Relaxed structures from a DFT study of these cases:
- WCl5 adsorbed on a full inhibitor layer of butanethiol (bound by BuSH → C4H9S* + ½ H2; 6.1 per nm²) on bare W(110)
- the reaction [C4H9S]* + WCl5 → Cl* + [C4H9S]WCl4 at a full inhibitor layer of butanethiol (bound by BuSH → C4H9S* + ½ H2; 6.1 per nm²) on bare W(110)
- the reaction WCl5 → WCl4* + Cl* at a full inhibitor layer of butanethiol (bound by BuSH → C4H9S* + ½ H2; 6.1 per nm²) on bare W(110)
- WCl5 adsorbed on a full inhibitor layer of butanethiol (bound by BuSH → C4H9S* + ½ H2; 6.1 per nm²), less one molecule per cell, on bare W(110)
- the reaction [C4H9S]* + WCl5 → Cl* + [C4H9S]WCl4* at a full inhibitor layer of butanethiol (bound by BuSH → C4H9S* + ½ H2; 6.1 per nm²), less one molecule per cell, on bare W(110)
- the reaction WCl5 → WCl5* (between the inhibitors) at a full inhibitor layer of butanethiol (bound by BuSH → C4H9S* + ½ H2; 6.1 per nm²), less one molecule per cell, on bare W(110)

They can include metastable forms and reference structures, such as a clean host or a free molecule. Learned potentials proposed many of the starting structures, and made any amorphous part.

A slab (C32Cl5H72S8W85, net moment 1.8 μB), relaxed in r2SCAN+rVV10 with the first 42 atoms held:
202
Lattice="12.9382 0 0 -5.9863 11.47 0 0 0 30" pbc="T T F"
W 3.862 0.273 6
W 11.586 0.819 6
W 6.373 1.365 6
W 1.159 1.912 6
W 8.883 2.458 6
W 3.669 3.004 6
W -1.545 3.55 6
W 6.179 4.096 6
W 0.965 4.643 6
W 8.69 5.189 6
W 3.476 5.735 6
W -1.738 6.281 6
W 5.986 6.827 6
W 0.772 7.374 6
W 8.497 7.92 6
W 3.283 8.466 6
W -1.931 9.012 6
W 5.793 9.558 6
W 0.579 10.104 6
W -4.635 10.651 6
W 3.09 11.197 6
W 0 0 8.235
W 7.724 0.546 8.235
W 2.51 1.092 8.235
W 10.235 1.639 8.235
W 5.021 2.185 8.235
W -0.193 2.731 8.235
W 7.531 3.277 8.235
W 2.317 3.823 8.235
W 10.042 4.37 8.235
W 4.828 4.916 8.235
W -0.386 5.462 8.235
W 7.338 6.008 8.235
W 2.124 6.554 8.235
W -3.09 7.101 8.235
W 4.635 7.647 8.235
W -0.579 8.193 8.235
W 7.145 8.739 8.235
W 1.931 9.285 8.235
W -3.283 9.832 8.235
W 4.441 10.378 8.235
W -0.772 10.924 8.235
W 3.278 8.456 10.45
W 3.858 0.276 10.453
W 11.582 0.812 10.479
W 6.375 1.357 10.458
W 1.167 1.912 10.489
W 8.881 2.467 10.462
W 3.683 3.005 10.462
W -1.549 3.558 10.489
W 6.17 4.102 10.46
W 0.957 4.628 10.479
W 8.694 5.186 10.454
W 3.463 5.726 10.498
W -1.743 6.294 10.463
W 5.983 6.826 10.465
W 0.771 7.358 10.498
W 8.488 7.918 10.458
W -1.922 9.007 10.461
W 5.801 9.567 10.485
W 0.58 10.101 10.465
W -4.625 10.653 10.463
W 3.094 11.207 10.485
W 7.708 0.553 12.615
W 2.519 1.086 12.619
W -0.225 2.679 12.607
W 7.513 3.268 12.639
W 10.031 4.373 12.618
W 4.826 4.929 12.648
W 7.34 5.997 12.649
W 2.163 6.617 12.616
W -0.567 8.199 12.647
W 7.159 8.73 12.614
W -3.283 9.814 12.641
W 4.405 10.317 12.613
W -0.784 10.921 12.648
W 5.017 2.173 12.651
W -3.099 7.092 12.651
W 4.635 7.623 12.689
W 1.911 9.275 12.689
W 10.21 1.635 12.777
W 2.331 3.805 12.783
W -0.41 5.465 12.784
W 6.96 11.447 12.779
S 0.56 3.972 14.435
S 11.166 0.125 14.464
S 9.062 3.138 14.531
S 4.12 3.486 14.521
S -1.515 6.909 14.518
S 6.38 7.277 14.485
S 0.793 10.652 14.483
S -4.111 11.133 14.535
H 6.62 1.231 15.718
H 8.276 8.085 15.711
H 3.773 0.47 15.766
H 5.821 4.59 15.804
H 8.88 5.194 15.757
H -1.33 8.911 15.83
C 7.158 0.305 15.941
H 8.23 0.514 15.908
C 7.207 8.137 15.938
H 4.63 9.007 15.895
H 6.897 9.183 15.904
H 3.145 9.901 15.899
C 2.704 0.499 15.997
H 2.377 1.541 15.989
C 9.412 4.266 15.987
C 4.762 4.418 16.017
H 10.485 4.472 15.976
H 4.239 5.378 16.015
C -0.986 7.892 16.026
H 0.107 7.878 16.021
C 4.887 11.112 16.234
C 0.49 3.855 16.28
H 0.206 1.728 16.399
H -1.286 2.643 16.379
C 4.113 9.826 16.403
H 1.533 3.855 16.604
H 0.033 4.792 16.605
H 10.36 0.5 16.673
H 5.885 11.058 16.673
C -0.267 2.639 16.782
H 5.004 2.636 17.189
H 7.879 3.417 17.226
H 7.188 6.424 17.226
H -2.675 7.255 17.186
C 6.838 7.462 17.241
H -3.298 10.214 17.23
H -0.339 10.969 17.233
C 0.745 11.135 17.244
C 4.55 3.63 17.292
C 8.956 3.616 17.277
C -1.583 7.309 17.288
H 5.749 7.413 17.337
H 1.201 10.145 17.34
C -3.639 11.255 17.284
H 9.44 2.637 17.385
H -1.237 6.278 17.423
H -4.73 11.211 17.389
H 3.481 3.464 17.463
H 3.659 7.351 17.603
H 2.154 8.251 17.599
C 3.915 9.491 17.879
C 3.142 8.196 18.066
C -0.276 2.641 18.312
H 6.205 4.532 18.332
H 4.03 0.521 18.412
H 8.192 0.714 18.423
H 6.634 1.498 18.366
H 8.792 5.447 18.4
H 8.512 8.205 18.375
H -1.54 9.153 18.402
H 7.108 9.24 18.422
H 4.889 9.419 18.375
H 3.389 10.311 18.378
C 2.94 0.468 18.515
C 7.113 0.517 18.451
C 5.139 4.346 18.506
C 9.28 4.471 18.499
H 10.354 4.679 18.513
C -1.215 8.114 18.532
C 7.42 8.189 18.451
H 2.594 1.506 18.558
H 4.669 5.331 18.604
H -0.125 8.142 18.642
H 12.433 0.508 18.674
H 10.909 1.398 18.686
H 0.751 2.691 18.68
H -0.74 3.568 18.666
C 11.966 1.454 18.959
Cl 1.547 5.455 19.118
H 2.988 7.967 19.121
H 5.419 2.576 19.738
H -2.919 7.515 19.746
C 4.942 3.558 19.793
H 7.795 3.621 19.839
C 8.871 3.811 19.808
H 7.311 6.519 19.837
C -1.827 7.523 19.793
C 6.99 7.562 19.77
H -3.062 10.197 19.818
H -0.318 11.15 19.84
C -3.415 11.232 19.812
C 0.758 11.327 19.772
H 9.381 2.854 19.94
H -1.496 6.491 19.933
H 5.902 7.577 19.876
H 1.253 10.358 19.883
H 12.029 1.537 20.045
H 3.882 3.395 19.999
H -4.498 11.219 19.954
H 7.032 0.478 20.621
H 5.363 4.086 20.649
H 7.416 8.096 20.621
H 3.003 0.275 20.673
H 9.127 4.44 20.662
H -1.522 8.078 20.68
Cl 1.52 3.036 21.327
W 1.458 5.412 21.405
Cl 1.382 7.78 21.393
Cl -0.525 5.31 22.466
Cl 3.366 5.459 22.587

A slab (C32Cl5H72S8W85, net moment 1.8 μB), relaxed in r2SCAN+rVV10 with the first 42 atoms held:
202
Lattice="12.9382 0 0 -5.9863 11.47 0 0 0 30" pbc="T T F"
W 3.862 0.273 6
W 11.586 0.819 6
W 6.373 1.365 6
W 1.159 1.912 6
W 8.883 2.458 6
W 3.669 3.004 6
W -1.545 3.55 6
W 6.179 4.096 6
W 0.965 4.643 6
W 8.69 5.189 6
W 3.476 5.735 6
W -1.738 6.281 6
W 5.986 6.827 6
W 0.772 7.374 6
W 8.497 7.92 6
W 3.283 8.466 6
W -1.931 9.012 6
W 5.793 9.558 6
W 0.579 10.104 6
W -4.635 10.651 6
W 3.09 11.197 6
W 0 0 8.235
W 7.724 0.546 8.235
W 2.51 1.092 8.235
W 10.235 1.639 8.235
W 5.021 2.185 8.235
W -0.193 2.731 8.235
W 7.531 3.277 8.235
W 2.317 3.823 8.235
W 10.042 4.37 8.235
W 4.828 4.916 8.235
W -0.386 5.462 8.235
W 7.338 6.008 8.235
W 2.124 6.554 8.235
W -3.09 7.101 8.235
W 4.635 7.647 8.235
W -0.579 8.193 8.235
W 7.145 8.739 8.235
W 1.931 9.285 8.235
W -3.283 9.832 8.235
W 4.441 10.378 8.235
W -0.772 10.924 8.235
W 3.277 8.456 10.448
W 3.858 0.276 10.453
W 11.582 0.812 10.481
W 6.375 1.357 10.459
W 1.167 1.912 10.489
W 8.881 2.467 10.462
W 3.682 3.005 10.461
W -1.549 3.558 10.489
W 6.17 4.103 10.46
W 0.956 4.627 10.479
W 8.694 5.186 10.454
W 3.463 5.726 10.498
W -1.744 6.293 10.461
W 5.983 6.826 10.465
W 0.77 7.358 10.497
W 8.488 7.918 10.459
W -1.922 9.007 10.46
W 5.802 9.567 10.485
W 0.58 10.101 10.464
W -4.625 10.653 10.462
W 3.093 11.208 10.485
W 7.709 0.552 12.618
W 2.518 1.087 12.619
W 5.018 2.173 12.649
W -0.225 2.679 12.604
W 7.513 3.269 12.639
W 10.032 4.371 12.62
W 4.827 4.93 12.648
W 7.34 5.997 12.648
W 2.164 6.618 12.614
W -3.099 7.093 12.649
W -0.566 8.2 12.647
W 7.158 8.73 12.616
W -3.282 9.813 12.64
W 4.403 10.314 12.61
W -0.784 10.921 12.647
W 4.635 7.623 12.688
W 1.911 9.274 12.687
W 10.207 1.634 12.778
W 2.333 3.801 12.783
W -0.414 5.465 12.783
W 6.963 11.444 12.78
S 0.563 3.978 14.429
S 11.165 0.124 14.46
S 9.056 3.132 14.533
S 4.118 3.484 14.52
S -1.514 6.906 14.514
S 6.375 7.273 14.485
S 0.789 10.652 14.485
S -4.112 11.127 14.533
H 6.605 1.229 15.717
H 8.269 8.088 15.711
H 3.766 0.49 15.755
H 5.795 4.636 15.795
H 8.848 5.179 15.765
H -1.275 8.9 15.832
C 7.141 0.302 15.945
H 8.214 0.511 15.923
C 7.198 8.146 15.931
H 4.632 9.018 15.918
H 6.892 9.193 15.885
H 3.145 9.909 15.897
C 2.697 0.499 15.992
H 2.352 1.535 15.99
C 9.398 4.26 15.99
C 4.744 4.426 16.016
H 10.468 4.485 15.973
H 4.189 5.368 16.022
H 0.124 7.817 16.03
C -0.968 7.868 16.028
C 4.882 11.129 16.231
C 0.493 3.869 16.272
H 0.216 1.742 16.414
H -1.279 2.649 16.35
C 4.109 9.843 16.41
H 1.535 3.865 16.599
H 0.038 4.808 16.595
H 10.349 0.521 16.656
H 5.879 11.084 16.676
C -0.27 2.656 16.776
H 5.052 2.649 17.18
H 7.895 3.359 17.231
H 7.165 6.444 17.231
H -2.684 7.289 17.176
C 6.82 7.484 17.238
H -3.244 10.216 17.227
H -0.369 10.966 17.221
C 0.715 11.13 17.242
C 4.57 3.628 17.291
C 8.964 3.602 17.283
C -1.592 7.304 17.285
H 5.73 7.439 17.328
H 1.17 10.139 17.341
C -3.625 11.244 17.279
H 9.488 2.647 17.403
H -1.284 6.261 17.418
H -4.714 11.158 17.376
H 3.509 3.432 17.476
H 2.157 8.268 17.595
H 3.668 7.382 17.672
C 3.899 9.531 17.889
C 3.13 8.236 18.093
C -0.308 2.676 18.305
H 6.221 4.555 18.317
H 4.005 0.592 18.407
H 8.147 0.717 18.435
H 6.582 1.485 18.374
H 8.699 5.429 18.393
C 7.398 8.215 18.446
H 8.491 8.232 18.372
H -1.494 9.143 18.401
H 7.085 9.265 18.414
H 4.868 9.473 18.397
H 3.364 10.358 18.368
C 2.92 0.48 18.512
C 7.07 0.508 18.456
C 5.156 4.362 18.496
C 9.243 4.483 18.498
H 10.302 4.753 18.509
C -1.204 8.094 18.532
H 2.517 1.498 18.563
H -0.82 3.585 18.638
H 4.678 5.344 18.582
H -0.115 8.086 18.648
H 12.499 0.54 18.681
H 10.932 1.353 18.677
H 0.71 2.775 18.689
C 11.983 1.464 18.956
Cl 1.611 5.436 19.111
H 2.947 8.035 19.149
H -2.934 7.537 19.728
H 5.462 2.616 19.757
H 7.818 3.541 19.841
C 4.969 3.591 19.794
C 8.876 3.812 19.814
H 7.289 6.549 19.837
C -1.843 7.522 19.788
C 6.967 7.592 19.766
H -2.988 10.202 19.802
H -0.362 11.12 19.83
C -3.392 11.217 19.806
C 0.713 11.307 19.771
H -1.535 6.485 19.937
H 5.879 7.606 19.87
H 1.217 10.343 19.88
H 12.036 1.556 20.042
H 9.458 2.899 19.962
H 3.912 3.415 19.999
H -4.473 11.147 19.953
H 6.975 0.456 20.626
H 5.38 4.14 20.643
H 7.391 8.128 20.616
H 3.002 0.275 20.668
H 9.077 4.47 20.661
H -1.537 8.074 20.677
Cl 1.561 2.984 21.291
W 1.452 5.359 21.394
Cl 1.338 7.724 21.413
Cl -0.566 5.202 22.381
Cl 3.32 5.418 22.64

A slab (C32Cl5H72S8W85), relaxed in r2SCAN+rVV10 with the first 42 atoms held:
202
Lattice="12.9382 0 0 -5.9863 11.47 0 0 0 30" pbc="T T F"
W 3.862 0.273 6
W 11.586 0.819 6
W 6.373 1.365 6
W 1.159 1.912 6
W 8.883 2.458 6
W 3.669 3.004 6
W -1.545 3.55 6
W 6.179 4.096 6
W 0.965 4.643 6
W 8.69 5.189 6
W 3.476 5.735 6
W -1.738 6.281 6
W 5.986 6.827 6
W 0.772 7.374 6
W 8.497 7.92 6
W 3.283 8.466 6
W -1.931 9.012 6
W 5.793 9.558 6
W 0.579 10.104 6
W -4.635 10.651 6
W 3.09 11.197 6
W 0 0 8.235
W 7.724 0.546 8.235
W 2.51 1.092 8.235
W 10.235 1.639 8.235
W 5.021 2.185 8.235
W -0.193 2.731 8.235
W 7.531 3.277 8.235
W 2.317 3.823 8.235
W 10.042 4.37 8.235
W 4.828 4.916 8.235
W -0.386 5.462 8.235
W 7.338 6.008 8.235
W 2.124 6.554 8.235
W -3.09 7.101 8.235
W 4.635 7.647 8.235
W -0.579 8.193 8.235
W 7.145 8.739 8.235
W 1.931 9.285 8.235
W -3.283 9.832 8.235
W 4.441 10.378 8.235
W -0.772 10.924 8.235
W 3.843 0.267 10.449
W 6.38 1.351 10.44
W 3.698 2.987 10.427
W 6.174 4.077 10.443
W -1.735 6.29 10.437
W 11.592 0.833 10.501
W 1.151 1.924 10.475
W 8.883 2.453 10.454
W -1.547 3.548 10.514
W 0.975 4.648 10.475
W 8.702 5.204 10.47
W 3.482 5.729 10.487
W 5.998 6.826 10.46
W 0.783 7.372 10.499
W 8.484 7.933 10.498
W 3.269 8.466 10.491
W -1.95 9.002 10.464
W 5.785 9.554 10.488
W 0.573 10.1 10.458
W -4.648 10.631 10.493
W 3.093 11.203 10.474
W 7.3 5.887 12.545
W 12.896 0.021 12.607
W 7.718 0.552 12.576
W 5.031 2.185 12.619
W 7.539 3.221 12.62
W 2.379 3.759 12.578
W 10.032 4.376 12.612
W 4.682 7.577 12.634
W -0.619 8.251 12.595
W -0.784 10.916 12.621
W 2.54 1.102 12.658
W -0.11 2.866 12.735
W -0.535 5.52 12.708
W 2.065 6.522 12.679
W -3.106 7.119 12.743
W -3.292 9.904 12.683
W 4.334 10.358 12.693
W 10.239 1.648 12.841
W 4.845 4.881 12.756
W 1.907 9.258 12.771
W 7.046 8.811 12.886
S 12.089 1.424 14.436
S 1.11 4.665 14.362
S 8.119 7.17 14.394
S 9.03 3.044 14.534
S 0.739 10.869 14.496
S -1.405 7.053 14.554
S 4.494 3.282 14.7
S -3.724 11.236 14.724
W 4.344 8.798 14.843
Cl 2.041 7.906 14.877
Cl 4.821 6.427 14.953
Cl 3.855 11.089 15.232
Cl 6.558 9.565 15.315
H 6.63 3.037 15.798
H 9.031 5.079 15.763
H -1.547 11.191 15.796
H 7.805 1.04 15.917
H 10.616 4.306 15.885
H -0.187 8.662 15.927
C 9.54 4.141 15.97
H 6.003 4.666 16.004
H 2.811 4.799 15.984
C 3.466 0.109 16.09
C 6.924 0.414 16.051
H 6.037 1.042 16.073
H 3.528 1.199 16.145
C 5.743 3.61 16.053
C 1.742 4.981 16.102
C -1.08 8.064 16.104
H -1.941 8.73 16.145
C 11.822 1.841 16.218
C 8.549 7.489 16.168
H -4.205 8.565 16.177
H 10.744 1.758 16.308
H -0.819 2.883 16.304
H 1.585 6.045 16.257
H -3.442 6.968 16.3
H 6.523 7.364 16.929
H 1.697 10.119 17.033
H 6.398 11.376 16.951
H 1.346 3.112 17.088
C -0.444 0.953 17.236
C 1.154 4.18 17.231
C 7.536 7.083 17.215
H 0.629 1.164 17.282
H 4.064 3.179 17.343
C 9.117 3.547 17.302
H 0.068 4.32 17.282
H 7.545 5.996 17.339
H -1.756 6.428 17.334
H -0.018 6.613 17.268
C -0.953 7.174 17.325
Cl 4.081 8.566 17.347
C 1.054 10.977 17.26
H 9.41 2.497 17.37
C 5.157 3.244 17.414
H 8.026 3.55 17.366
H -4.101 10.968 17.435
C -3.007 10.987 17.41
H -2.696 9.942 17.482
H 0.064 10.576 17.507
H 5.483 2.239 17.696
H 8.663 0.503 18.219
H 5.039 5.188 18.338
H -2.139 4.288 18.415
H 7.774 8.857 18.382
C 7.633 0.227 18.468
H 4.565 0.478 18.519
H 10.786 0.888 18.52
C 5.516 4.219 18.53
C 9.705 4.293 18.495
H 6.591 4.417 18.513
H 2.856 4.532 18.497
C 1.772 4.654 18.547
H 9.404 5.346 18.46
C 7.879 7.777 18.535
C 3.494 0.284 18.628
C 11.844 1.16 18.602
H 3.016 1.271 18.644
C -0.99 7.964 18.63
H -0.17 8.687 18.639
H 7.099 1.166 18.657
H 1.607 5.732 18.651
H -1.916 8.542 18.66
H 8.934 7.605 18.787
H -1.062 2.22 18.877
H 5.938 7.477 19.434
H 6.469 10.729 19.432
H 2.17 9.892 19.533
C 12.495 0.321 19.69
H 1.402 2.842 19.682
C 6.991 7.331 19.687
C 1.64 10.829 19.718
H 0.604 0.599 19.822
C 9.283 3.68 19.825
C 1.217 3.917 19.757
H 0.137 4.059 19.845
H 9.589 2.634 19.886
C 5.135 3.688 19.906
H 8.197 3.713 19.946
H 7.143 6.272 19.914
H -1.724 6.35 19.883
H 0.03 6.542 19.919
C -0.915 7.085 19.871
C -2.734 11.029 19.948
H 4.072 3.439 19.96
H -2.068 10.17 20.049
H 0.617 10.589 20.023
H -3.758 10.657 20.019
H 5.69 2.774 20.135
H 7.208 7.898 20.594
H 2.125 11.333 20.557
H 11.993 0.452 20.65
H 9.727 4.212 20.668
H 1.675 4.271 20.682
H 5.347 4.417 20.691
H 3.432 0.216 20.801
H -0.997 7.684 20.78

A slab (C32Cl5H72S8W85, net moment 0.4 μB), relaxed in r2SCAN+rVV10 with the first 42 atoms held:
202
Lattice="12.9382 0 0 -5.9863 11.47 0 0 0 30" pbc="T T F"
W 3.862 0.273 6
W 11.586 0.819 6
W 6.373 1.365 6
W 1.159 1.912 6
W 8.883 2.458 6
W 3.669 3.004 6
W -1.545 3.55 6
W 6.179 4.096 6
W 0.965 4.643 6
W 8.69 5.189 6
W 3.476 5.735 6
W -1.738 6.281 6
W 5.986 6.827 6
W 0.772 7.374 6
W 8.497 7.92 6
W 3.283 8.466 6
W -1.931 9.012 6
W 5.793 9.558 6
W 0.579 10.104 6
W -4.635 10.651 6
W 3.09 11.197 6
W 0 0 8.235
W 7.724 0.546 8.235
W 2.51 1.092 8.235
W 10.235 1.639 8.235
W 5.021 2.185 8.235
W -0.193 2.731 8.235
W 7.531 3.277 8.235
W 2.317 3.823 8.235
W 10.042 4.37 8.235
W 4.828 4.916 8.235
W -0.386 5.462 8.235
W 7.338 6.008 8.235
W 2.124 6.554 8.235
W -3.09 7.101 8.235
W 4.635 7.647 8.235
W -0.579 8.193 8.235
W 7.145 8.739 8.235
W 1.931 9.285 8.235
W -3.283 9.832 8.235
W 4.441 10.378 8.235
W -0.772 10.924 8.235
W 3.676 3.014 10.436
W -1.762 6.298 10.436
W 8.484 7.919 10.443
W -1.946 8.997 10.448
W 3.87 0.293 10.468
W 11.594 0.828 10.499
W 6.389 1.362 10.497
W 1.156 1.908 10.51
W 8.869 2.44 10.488
W -1.532 3.55 10.471
W 6.177 4.076 10.467
W 0.966 4.655 10.471
W 8.695 5.171 10.452
W 3.469 5.742 10.5
W 5.985 6.819 10.458
W 0.765 7.374 10.487
W 3.289 8.452 10.49
W 5.799 9.563 10.472
W 0.574 10.113 10.458
W -4.638 10.651 10.459
W 3.089 11.189 10.481
W -0.862 10.834 12.538
W 2.525 1.099 12.603
W 10.274 1.609 12.61
W 4.889 4.905 12.603
W -0.458 5.474 12.593
W 7.34 5.995 12.621
W -3.088 7.113 12.636
W 7.155 8.731 12.577
W 1.847 9.296 12.629
W -3.334 9.814 12.626
W 5.037 2.187 12.746
W -0.127 2.849 12.71
W 7.596 3.303 12.681
W 2.405 3.73 12.711
W 10.041 4.404 12.658
W 2.121 6.489 12.683
W 4.476 10.278 12.683
W 4.623 7.609 12.761
W -0.617 8.19 12.759
W 7.841 0.503 12.869
W -5.974 11.468 12.859
S 5.886 0.676 14.376
S 11.854 1.56 14.433
S 0.923 4.79 14.408
S 6.592 7.313 14.5
S -4.178 11.105 14.526
S 4.205 3.657 14.579
S 8.97 3.565 14.723
S -1.869 7.18 14.73
W 3.098 9.591 14.844
Cl 3.369 7.143 14.87
Cl 0.773 8.927 14.96
Cl 5.373 10.197 15.179
Cl 8.737 0.438 15.298
H 2.194 1.703 15.763
H -3.097 8.967 15.835
H 3.517 0.531 15.903
H 7.83 5.385 15.876
H 7.594 9.052 15.867
C 2.437 0.655 15.963
H 4.946 5.499 15.976
H 0.748 6.547 16
C 7.409 7.992 16.037
H -1.36 9.194 15.988
C 5.96 1.208 16.139
H 6.81 1.892 16.145
H -1.35 3.148 16.118
H 6.017 4.095 16.092
C 4.976 4.419 16.123
C 8.705 4.777 16.102
H 9.589 5.419 16.107
C 1.116 5.53 16.144
H 8.359 7.464 16.091
C -2.162 8.461 16.06
H 5.047 1.788 16.247
C -0.921 2.145 16.178
H 0.156 2.231 16.331
H 2.193 5.563 16.282
H 0.795 10.829 16.925
H 5.488 8.01 17.016
H 10.273 1.253 17.055
C 6.082 0.145 17.208
H 11.699 0.275 17.209
C 11.346 1.307 17.244
H -0.625 4.821 17.206
C 6.526 7.75 17.244
C 1.881 0.132 17.272
H 0.79 0.194 17.267
H 3.183 4.133 17.285
C 0.462 4.862 17.324
Cl 3.03 9.274 17.346
H 9.276 3.181 17.427
H 0.816 3.833 17.437
C 4.264 4.001 17.395
C 8.564 4.014 17.413
H -1.483 6.924 17.405
C -2.166 7.782 17.422
H -3.867 10.537 17.36
H -0.877 11.137 17.367
H 7.572 3.551 17.471
H 6.535 6.682 17.488
H 4.412 2.935 17.586
H -3.156 7.365 17.628
H 6.837 9.63 18.217
H 7.598 1.154 18.327
H 2.153 1.936 18.422
H -0.696 8.972 18.432
C 6.578 0.793 18.502
C 2.432 0.877 18.486
H 3.528 0.854 18.462
H 4.458 5.84 18.5
H 0.44 6.669 18.507
C 6.967 8.568 18.455
H -2.307 9.651 18.487
C 11.588 1.875 18.638
C 4.747 4.79 18.611
H 5.842 4.777 18.638
H 9.822 5.248 18.642
C 0.817 5.645 18.592
H 8.152 5.766 18.61
H 8.039 8.424 18.639
C -1.752 8.71 18.559
H 5.976 1.683 18.731
H 11.194 2.895 18.699
C 8.791 4.876 18.652
H 1.906 5.744 18.659
H -0.273 1.96 18.822
H 9.866 0.914 19.54
H 5.101 8.373 19.526
H 1.174 10.421 19.467
C 10.944 0.997 19.703
C 6.169 8.221 19.704
C 0.578 11.31 19.688
H 5.358 11.45 19.664
C 1.94 0.286 19.801
H -0.812 4.893 19.819
H 0.849 0.295 19.857
C 8.529 4.115 19.945
H 3.109 4.212 19.915
C 4.201 4.224 19.916
C 0.277 4.982 19.852
C -1.979 8.094 19.933
H -3.725 10.716 19.907
H -0.44 10.989 19.922
H 9.174 3.236 20.02
H 7.494 3.764 19.992
H 0.68 3.973 19.97
H -1.434 7.154 20.037
H 6.319 7.175 19.986
H 4.54 3.195 20.068
H -3.039 7.877 20.095
H 6.979 0.315 20.579
H 6.465 8.841 20.553
H 2.325 0.844 20.657
H 11.109 1.392 20.708
H 0.54 5.554 20.744
H -1.647 8.76 20.731
H 8.709 4.74 20.821
H 4.527 4.814 20.774
